DFT results

formula, space group, system, functional, remark, result
Ni3MnSe4, "P-43m, #215", -, GAM, "doubtful: the average over energy may be far from the value at the Fermi level itself, and can even change the other way", density of states N(E) averaged over approximately EF ± 0.4 eV 0.738 states/eV per atom
WB4 (tungsten tetraboride), "P63/mmc, #194", "neutral B self-interstitial (B_i), periodic cell with 40 atoms", DFT-PBEsol, -, density of states N(E) averaged over approximately EF ± 0.4 eV 0.142 states/eV per atom
InAuHf, "I4/mmm, #139", -, SG4, -, density of states N(E) averaged over approximately EF ± 0.4 eV 0.345 states/eV per atom
Ti4GeC2Bi, P-6m2, "neutral Bi-on-Ti antisite (site 2 of 2), 32-atom cell", hybrid DFT (HSE06), -, density of states N(E) averaged over approximately EF ± 0.4 eV 0.459 states/eV per atom
Sn2Pd9Pt, "P4/mmm, #123", "Sn-site Si (Si_Sn), site fraction 1/8", DFT (r2SCAN), -, density of states N(E) averaged over approximately EF ± 0.4 eV 0.834 states/eV per atom
GaAuZr4N2, "P-6m2, #187", "neutral vacancy on the Ga sublattice (V_Ga), periodic cell with 32 atoms", DFT (r2SCAN), -, density of states N(E) averaged over approximately EF ± 0.4 eV 0.545 states/eV per atom
MoP2 (molybdenum diphosphide), "Cmc21, #36", "P-site As (As_P) (5-fold site), doped with 4.17% arsenic", DFT (r2SCAN), -, density of states N(E) averaged over approximately EF ± 0.4 eV 0.163 states/eV per atom
Al3Ir, "P63/mmc, #194", "Al-site Pb (Pb_Al) (3-fold site), doped with 16.7% lead", hybrid DFT (HSE06), -, density of states N(E) averaged over approximately EF ± 0.4 eV 0.250 states/eV per atom
TaS2 (tantalum disulfide), "R-3m, #166", "Ta-site Ru (Ru_Ta), doped with 25% ruthenium", vdW-DF-cx, -, density of states N(E) averaged over approximately EF ± 0.4 eV 0.616 states/eV per atom; spin polarization P close to the Fermi level -4.26 %; net magnetic moment of the simulation cell (spin only) 1.27 μB; maximum site-projected spin moment 0.895 μB
PbAl15Cu8Ca2, "C2, #5", -, hybrid DFT (HSE06), -, density of states N(E) averaged over approximately EF ± 0.4 eV 0.206 states/eV per atom
VTi3CN3, "R3m, #160", "N-site B (B_N) (site 2 of 3), site fraction 1/12", hybrid DFT (HSE06), -, density of states N(E) averaged over approximately EF ± 0.4 eV 0.320 states/eV per atom
Pd6BaSi4, "P-6m2, #187", "neutral vacancy on the Si sublattice (V_Si) (9-fold site), periodic cell with 33 atoms", DFT (r2SCAN), -, density of states N(E) averaged over approximately EF ± 0.4 eV 0.368 states/eV per atom
ordered Zr0.5Ti0.5PdCuAl, "P-4m2, #115", "neutral Cu-on-Ti antisite defect (Cu_Ti), periodic cell with 32 atoms", DFT (r2SCAN), -, density of states N(E) averaged over approximately EF ± 0.4 eV 0.465 states/eV per atom
Ti4CO5, "P-1, #2", -, SOGGA11, -, density of states N(E) averaged over approximately EF ± 0.4 eV 0.405 states/eV per atom
GaNiPd, "P4/nmm, #129", "Pd-site Zn (Zn_Pd), site fraction 1/8", hybrid DFT (HSE06), -, density of states N(E) averaged over approximately EF ± 0.4 eV 0.306 states/eV per atom
InZnCaBa, "F-43m, #216", "neutral vacancy on the Zn sublattice (V_Zn), periodic cell with 32 atoms", hybrid DFT (HSE06), -, density of states N(E) averaged over approximately EF ± 0.4 eV 0.638 states/eV per atom